First-principles data

According to B2GP-PLYP-D3(BJ)//ωB97X-D3(BJ), gaseous SiH2(iPr) (name: dihydrido(isopropyl)silicon) (remark: not checked against measurements) has an IE_v of 7.95 eV, an adiabatic ionisation potential (AIP) of 6.94 eV, an E(neutral) − E(anion) with both at the neutral equilibrium geometry of 0.62 eV and an anion vertical detachment energy of 1.63 eV.
According to CCSD(T)//ωB97X-D3(BJ), gaseous ZnBr2 (name: zinc dibromide) has an IE_v of 10.85 eV.
According to ωB97M-V//ωB97X-D3(BJ), gaseous SiMe3(tBu) (name: (tert-butyl)trimethylsilane) (remark: not checked against measurements) has an IE_v of 9.27 eV and an adiabatic ionisation potential (AIP) of 8.25 eV.
At the CCSD(T)//ωB97X-D3(BJ) level, gaseous MoMeF (name: fluoro(methyl)molybdenum) (remark: not checked against measurements) shows an IE_v of 8.21 eV and an adiabatic ionisation potential (AIP) of 8.11 eV.
According to ωB97M-V//ωB97X-D3(BJ), gaseous TeH(vinyl) (name: hydrido(vinyl)tellurium) (remark: not checked against measurements) has an IE_v of 8.31 eV and an adiabatic ionisation potential (AIP) of 8.17 eV.
At the CCSD(T)//ωB97X-D3(BJ) level, gaseous GaH2(PH3) (name: dihydrido(phosphine)gallium) (remark: not checked against measurements) shows an IE_v of 6.71 eV, an adiabatic ionisation potential (AIP) of 5.92 eV, an E(neutral) − E(anion) with both at the neutral equilibrium geometry of 0.51 eV, an electron affinity (adiabatic) of 0.99 eV and an anion vertical detachment energy of 1.36 eV.
At the PBE0-D3(BJ)//ωB97X-D3(BJ) level, gaseous YCl3(NH3) (name: amminetrichloroyttrium) (remark: not checked against measurements) shows an IE_v of 10.39 eV, an adiabatic ionisation potential (AIP) of 9.84 eV, an E(neutral) − E(anion) with both at the neutral equilibrium geometry of 0.43 eV, an electron affinity (adiabatic) of 0.62 eV and an anion vertical detachment energy of 1.29 eV.
According to B2GP-PLYP-D3(BJ)//ωB97X-D3(BJ), gaseous BiCl2 (name: bismuth dichloride) (remark: not checked against measurements) has an IE_v of 8.35 eV, an adiabatic ionisation potential (AIP) of 8.32 eV, an E(neutral) − E(anion) with both at the neutral equilibrium geometry of 1.91 eV, an electron affinity (adiabatic) of 2.39 eV and an anion vertical detachment energy of 3.39 eV.
According to r²SCAN-D4//ωB97X-D3(BJ), gaseous Si(iPr)Cl2 (name: dichloro(isopropyl)silicon) (remark: not checked against measurements) has an IE_v of 8.16 eV, an adiabatic ionisation potential (AIP) of 7.18 eV, an E(neutral) − E(anion) with both at the neutral equilibrium geometry of 1.12 eV and an anion vertical detachment energy of 2.69 eV.
According to r²SCAN-D4//ωB97X-D3(BJ), gaseous CF3C≡CH (name: 3,3,3-trifluoropropyne) (remark: this method's mean absolute error is over its lab check's limit) has an IE_v of 11.78 eV.
At the r²SCAN-D4//ωB97X-D3(BJ) level, gaseous CuFCl (name: chlorofluorocopper) (remark: an electronic state is unsure) shows an IE_v of 11.28 eV.
At the PBE0-D3(BJ)//ωB97X-D3(BJ) level, gaseous WCl2Br (name: bromodichlorotungsten) (remark: not checked against measurements) shows an IE_v of 8.35 eV, an E(neutral) − E(anion) with both at the neutral equilibrium geometry of 1.37 eV, an electron affinity (adiabatic) of 1.87 eV and an anion vertical detachment energy of 2.59 eV.
At the CCSD(T)//ωB97X-D3(BJ) level, gaseous BF3(NHMe2) (name: (dimethylamine)trifluoroboron) (remark: not checked against measurements) shows an IE_v of 12.47 eV and an adiabatic ionization energy (cation is a weakly bound complex of fragments) of 9.28 eV.
At the B2GP-PLYP-D3(BJ)//ωB97X-D3(BJ) level, gaseous GeMe(OH)2 (name: dihydroxo(methyl)germanium) (remark: not checked against measurements) shows an IE_v of 8.05 eV, an adiabatic ionisation potential (AIP) of 6.89 eV, an E(neutral) − E(anion) with both at the neutral equilibrium geometry of 1.06 eV, an electron affinity (adiabatic) of 1.81 eV and an anion vertical detachment energy of 2.46 eV.
According to CCSD(T)//ωB97X-D3(BJ), gaseous MnOF2 (name: difluorooxomanganese) (remark: not checked against measurements; spin-contaminated) has an IE_v of 11.54 eV, an adiabatic ionisation potential (AIP) of 11.33 eV, an E(neutral) − E(anion) with both at the neutral equilibrium geometry of 2.06 eV and an electron affinity (adiabatic) of 2.93 eV.
At the ωB97M-V//ωB97X-D3(BJ) level, gaseous SBr (name: sulfur monobromide) (remark: not checked against measurements) shows an IE_v of 9.48 eV, an E(neutral) − E(anion) with both at the neutral equilibrium geometry of 2.38 eV, an electron affinity (adiabatic) of 2.52 eV and an anion vertical detachment energy of 2.61 eV.
According to ωB97M-V//ωB97X-D3(BJ), gaseous Zn(OiPr) (name: isopropoxozinc) (remark: not checked against measurements) has an IE_v of 8.23 eV, an E(neutral) − E(anion) with both at the neutral equilibrium geometry of 1.46 eV, an electron affinity (adiabatic) of 1.73 eV and an anion vertical detachment energy of 2.00 eV.
According to B2GP-PLYP-D3(BJ)//ωB97X-D3(BJ), gaseous Ru(OMe) (name: methoxoruthenium) (remark: not checked against measurements) has an IE_v of 7.38 eV and an adiabatic ionisation potential (AIP) of 7.21 eV.
According to r²SCAN-D4//ωB97X-D3(BJ), gaseous B(NH2)3 (name: triaminoborane) (remark: this method's mean absolute error is over its lab check's limit) has an IE_v of 8.62 eV.
At the r²SCAN-D4//ωB97X-D3(BJ) level, gaseous BH(NH3) (name: amminehydridoboron) (remark: not checked against measurements; a ground state's spin is unsure) shows an IE_v of 6.52 eV and an adiabatic ionisation potential (AIP) of 6.16 eV.
At the r²SCAN-D4//ωB97X-D3(BJ) level, gaseous AlMe2(CH2Ph) (name: (benzyl)dimethylaluminium) (remark: this method's mean absolute error is over its lab check's limit) shows an IE_v of 7.84 eV.
According to PBE0-D3(BJ)//ωB97X-D3(BJ), gaseous MoClBr2 (name: dibromochloromolybdenum) (remark: not checked against measurements) has an IE_v of 8.92 eV, an adiabatic ionisation potential (AIP) of 8.74 eV, an E(neutral) − E(anion) with both at the neutral equilibrium geometry of 1.94 eV, an electron affinity (adiabatic) of 2.55 eV and an anion vertical detachment energy of 3.12 eV.
According to CCSD(T)//ωB97X-D3(BJ), gaseous SnH2(OMe) (name: dihydrido(methoxo)tin) (remark: not checked against measurements) has an IE_v of 8.14 eV, an adiabatic ionisation potential (AIP) of 7.29 eV, an E(neutral) − E(anion) with both at the neutral equilibrium geometry of 1.51 eV, an electron affinity (adiabatic) of 2.22 eV and an anion vertical detachment energy of 2.78 eV.
At the PBE0-D3(BJ)//ωB97X-D3(BJ) level, gaseous Ti(OtBu) (name: (tert-butoxo)titanium) (remark: not checked against measurements; a ground state's spin is unsure) shows an IE_v of 5.78 eV, an adiabatic ionization energy (rearranged cation) of 5.87 eV, an E(neutral) − E(anion) with both at the neutral equilibrium geometry of 0.63 eV and an electron affinity (adiabatic) of 0.81 eV.
At the B2GP-PLYP-D3(BJ)//ωB97X-D3(BJ) level, gaseous WOBr4 (name: tetrabromooxotungsten) (remark: not checked against measurements) shows an IE_v of 9.89 eV, an adiabatic ionization energy (rearranged cation) of 9.29 eV, an E(neutral) − E(anion) with both at the neutral equilibrium geometry of 3.42 eV, an electron affinity (adiabatic) of 3.62 eV and an anion vertical detachment energy of 3.69 eV.
At the B2GP-PLYP-D3(BJ)//ωB97X-D3(BJ) level, gaseous BH3(py) (name: trihydrido(pyridine)boron) (remark: not checked against measurements) shows an IE_v of 9.64 eV, an adiabatic ionisation potential (AIP) of 8.40 eV, an E(neutral) − E(anion) with both at the neutral equilibrium geometry of 0.10 eV, an electron affinity (adiabatic) of 0.41 eV and an anion vertical detachment energy of 0.50 eV.
At the r²SCAN-D4//ωB97X-D3(BJ) level, gaseous BH2(CO) (name: carbonyldihydridoboron) (remark: not checked against measurements) shows an IE_v of 9.19 eV, an adiabatic ionisation potential (AIP) of 8.98 eV, an E(neutral) − E(anion) with both at the neutral equilibrium geometry of 0.88 eV, an electron affinity (adiabatic) of 1.04 eV and an anion vertical detachment energy of 1.12 eV.
According to ωB97M-V//ωB97X-D3(BJ), gaseous Ga(OH)3 (name: trihydroxogallium) (remark: not checked against measurements) has an IE_v of 11.75 eV, an adiabatic ionisation potential (AIP) of 10.90 eV, an electron affinity (adiabatic) of 0.56 eV and an anion vertical detachment energy of 1.97 eV.
At the CCSD(T)//ωB97X-D3(BJ) level, gaseous YCl3 (name: yttrium trichloride) (remark: not checked against measurements) shows an IE_v of 11.66 eV, an adiabatic ionisation potential (AIP) of 10.72 eV, an E(neutral) − E(anion) with both at the neutral equilibrium geometry of 1.40 eV, an electron affinity (adiabatic) of 1.55 eV and an anion vertical detachment energy of 1.71 eV.
According to CCSD(T)//ωB97X-D3(BJ), gaseous HfI2 (name: hafnium diiodide) (remark: not checked against measurements) has an IE_v of 7.64 eV, an adiabatic ionisation potential (AIP) of 7.28 eV and an electron affinity (adiabatic) of 1.53 eV.
At the B2GP-PLYP-D3(BJ)//ωB97X-D3(BJ) level, gaseous SiF(NMe2)2 (name: bis(dimethylamido)fluorosilicon) (remark: not checked against measurements) shows an IE_v of 7.23 eV, an adiabatic ionisation potential (AIP) of 5.77 eV, an E(neutral) − E(anion) with both at the neutral equilibrium geometry of 0.38 eV, an electron affinity (adiabatic) of 1.22 eV and an anion vertical detachment energy of 1.89 eV.
According to r²SCAN-D4//ωB97X-D3(BJ), gaseous 4-ClC6H4NH2 (name: 4-chloroaniline) (remark: this method's mean absolute error is over its lab check's limit) has an IE_v of 7.70 eV.